Simulation summary

With SCAN, we obtain for tetragonal Al4Cr3 (#139) ((001) biaxial strain, ε = -2.4%) a magnetization M of 0.31 μB per atom.